{"formula": "Al4Ga2O9", "sg": "P-3c1", "case": "neutral vacant O site, O-rich conditions", "xc": "hybrid DFT (HSE06)", "defect formation energy [eV]": 5.89}
{"formula": "In2TeSe", "sg": "P-6m2", "case": "neutral vacant Se site, Se-rich conditions", "xc": "r2SCAN+rVV10", "defect formation energy [eV]": 2.97}
{"formula": "AlPt3Fe2", "sg": "Cmmm", "case": "neutral vacant Fe site, Fe-rich conditions", "xc": "DFT (r2SCAN)", "defect formation energy [eV]": 0.76}
{"formula": "VNb4Li3O12", "sg": "P1", "case": "neutral vacant O site, O-rich conditions", "xc": "DFT (r2SCAN)", "defect formation energy [eV]": 5.82}
{"formula": "α-SrSiO3", "sg": "C2/c", "case": "neutral vacant Si site, Si-rich conditions", "xc": "r2SCAN+rVV10", "defect formation energy [eV]": 11.85}
{"formula": "Zr3Zn3N", "sg": "Fd-3m", "case": "neutral N vacancy, N-rich", "xc": "DFT (PBEsol)", "defect formation energy [eV]": 4.43}
{"formula": "BiF3", "sg": "Pnma", "case": "neutral vacant Bi site, Bi-rich conditions", "xc": "r2SCAN+rVV10", "defect formation energy [eV]": 10.37}
{"formula": "Zr5YN6", "sg": "C2/m", "case": "neutral vacant N site, N-rich conditions", "xc": "DFT (r2SCAN)", "defect formation energy [eV]": 3.70}